Simulation summary

AlBiIn3P3 in No. 6 by GGA-PBEsol => formation enthalpy -0.12 eV per atom
As2BaCrCu in No. 119, up-up-down spin configuration by r²SCAN => electronic DOS in a window of about ±0.4 eV centered on the Fermi energy 0.591 states/eV per atom, spin polarisation of the electronic states near the Fermi level 4.17 %, highest spin moment of any atom 3.007 Bohr magnetons
AgAuNi2Sb4 in No. 10 by PET-OMat-S (machine-learned potential) => bulk modulus 88 GPa
Co5NiPd4 in No. 156, under uniaxial strain of -2% in the [1-100] direction by GGA-PBEsol => highest spin moment of any atom 1.905 Bohr magnetons, uniaxial stress (tension positive) -5.488 GPa
HgLi2Se4Si in No. 121 by GGA-PBEsol => computed lowest direct band-gap energy E_dir 1.373 eV
Ag3Ru4 in No. 166 by r²SCAN (remark: doubtful: it includes the strain energy of another functional's geometry) => formation enthalpy 0.28 eV per atom
Ag3Ni in No. 123 by MS-B86bl => formation enthalpy 0.16 eV per atom
MgP2Pb in No. 122 by r2SCANh => threshold energy for strong absorption (10 per micrometer) 1.973 eV, reflectance at 589 nm 40.61 %, n(589 nm) 4.336, extinction coefficient at 589 nm 0.854, n(193 nm) 1.684, extinction coefficient at 193 nm 2.434
Co5Ru in No. 189 by GGA-PBEsol => electronic DOS in a window of about ±0.2 eV centered on the Fermi energy 1.463 states/eV per atom, spin polarisation of the electronic states near the Fermi level 14.04 %, Voigt–Reuss–Hill shear modulus 129.5 GPa, VRH Young's modulus 328.6 GPa, elastic stiffness constant C11 429.9 GPa, elastic stiffness constant C12 169.2 GPa
CuNiY in No. 51 by r2SCAN+rVV10 => electronic DOS in a window of about ±0.2 eV centered on the Fermi energy 0.622 states/eV per atom
fluorite-type H2Np, +2.4% biaxial strain parallel to (001), zero out-of-plane strain by r2SCAN+SOC (remark: not the ground state) => net spin moment 1.18 Bohr magnetons per atom
InTe2 in No. 164 by rev-vdW-DF2 => elastic-constant Debye temperature T_D 164.8 K